Simulation summary

Calculations on a Ga dangling bond (backed by three N) with Zn in place of the Ga near the interface of Al2O3 on Al0.25Ga0.75N(0001) (in the Al0.25Ga0.75N, 0.8 Å away from interface 1 with Al2O3, gallium face (0001)) with HISS (remark: one site in one model; a hybrid's energy for a metal is a doubtful reference; not checked against measurements) yield a passivation reaction energy (negative if exothermic) exchanging atoms with hcp Zn and α-Ga (Fermi level at mid-gap of Al0.25Ga0.75N) of 0.41 eV. With r2SCAN+rVV10//rev-vdW-DF2, we obtain for atomic H on acac-precovered Mo(321) (2.4 acac/nm²) (1.67 nm² cell, acac: acetylacetonate) (remark: the same calculation in rev-vdW-DF2 missed its lab check on clean surfaces; the clean surface's cell may differ in width) a coverage-induced change in adsorption energy from the clean surface (positive if weaker) of -0.01 eV. With r2SCAN on r2SCAN+rVV10 geometries, we obtain for reacted WCl6 (split into Cl3W (on Si and Ti) and 3 × Cl (on Ti)) on clean C54 TiSi2(001) surface (adsorbate coverage of 0.64 per nm²) (remark: the thin slab distorts; the surface is metastable, as it has a lower form; other products may be lower) a work function of the adsorbate-covered surface of 5.22 eV. With HISS, we obtain for F on O's site next to interstitial H in alpha-Al2O3 [R-3c] (net spin 0 μB at charge +2 and 1 μB at charge +1, in a metastable form at charge +2) (remark: one charge is never the lowest (negative U); the pair isn't bound at some charges; one vibration describes it poorly; from an extrapolated curve; such values missed their lab check) a Huang-Rhys parameter for charge state +1, from the relaxed geometry of charge state +2 of 61. Calculations on F/h-BN (one atom on a free-standing monolayer with a single N vacancy) (from-above landing site, relaxed defect with distinguishable upper and lower sides) with r2SCAN+rVV10 yield a z − z_mid (height above the sheet's mid-plane) of 1.69 Å, an atoms-in-molecules (Bader) charge of the fluorine atom of -0.86 e, a local moment of F in the PAW sphere of 0.00 μ_B, a distance d(F–B) from the guest F to the sheet's closest B of 1.36 Å, a maximum atomic displacement Δr_max within the membrane of 0.88 Å and a total magnetic moment of 0.00 μ_B. Calculations on the aqueous cleavage of the Si-O bond of Si(OH)2-O in the ring Si(OH)2O(SiH2O)2 (a cluster model of strained SiO2) by F⁻ with NH4⁺ (3 more waters included explicitly, 1 mol dm⁻³ etchant with its components already associated, proceeds associatively) with ωB97M-V/SMD//B3LYP-D4 (remark: this method missed its lab check) yield a gas-phase electronic contribution to the activation free energy at 25 °C of -71.5 kJ/mol, a continuum solvation contribution to the Gibbs energy of activation at 25 °C of 49.7 kJ/mol, a zero-point energy contribution to the Gibbs free energy of activation at 25 °C of 11.8 kJ/mol, a thermal enthalpy contribution to ΔG‡ at 25 °C of -1.9 kJ/mol and a −TΔS‡ at 25 °C of 58.4 kJ/mol. With HSE06 on r2SCAN geometries, we obtain for Zr_Ti-doped cubic SrTiO3 (Pm-3m) at 12.5% Ti-site occupancy (2.1×10^21 cm^-3) (neutral dopants arranged periodically, fixed undoped r2SCAN cell, without spin-orbit interaction) (remark: this method missed its lab check; forms that distort the whole host were lower) a computed dopant-induced band-gap change ΔEg between host-derived band edges of 0.123 eV. Calculations on a P atom (in Cl2P; bonded to 2 Cl, and to Si of the surface) of reacted PCl3 (split into Cl2P (on Si) and Cl (on Si)) on Si(100)-(2×1) slab with one OH at the same end of every dimer in a row and one H at the opposite end (adsorbate coverage of 0.85 per nm²) with PBEsol ΔSCF on r2SCAN+rVV10 geometries (remark: not checked against measurements; the surface is metastable, as it has a lower form; other products may be lower; less sure, as electrons probably drifted into a level that the hole pulls down) yield an EB(P 2p3/2) − EB(P 2p3/2 of P bonded to 3 Cl in gas-phase PCl3) of -3.77 eV.